Simulation summary

reaction Rh(C2H4)2(Cp)* + H* → Rh(C2H4)2* + CpH* on Si-terminated MnP-type RhSi(011) (axes b < a < c) / rev-vdW-DF2 (remark: DFT didn't follow the whole path) / length of the breaking Rh-C bond in the transition state 2.31 Å / r(C···H) of the newly forming bond in the transition structure 1.76 Å / TS imaginary mode frequency with a frozen slab (absolute value) 867 cm-1 / Bader charge on the adsorbate in the transition state (net) -0.56 e / ΔZPE‡ (forward) -0.19 eV
RhCl(CO)2(a) → RhCl(CO)(a) + CO(a) on hydrogen-precovered rhodium (111) at 6.0 H nm⁻², A = 1.01 nm² / rev-vdW-DF2 (remark: the saddle has no imaginary mode on a rigid slab; the saddle is mainly another motion than the bond's breaking) / length of the breaking Rh-C bond in the transition state 2.13 Å / Bader charge on the adsorbate in the transition state (net) -0.57 e / ΔZPE‡ (forward) -0.03 eV
reaction Rh(CH2CHCH)* → Rh* + CH2CHCH* on Al/Rh-terminated RhAl(110) / rev-vdW-DF2 / length of the breaking Rh-C bond in the transition state 2.92 Å / TS imaginary mode frequency with a frozen slab (absolute value) 65 cm-1 / Bader charge on the adsorbate in the transition state (net) -1.60 e / ΔZPE‡ (forward) -0.04 eV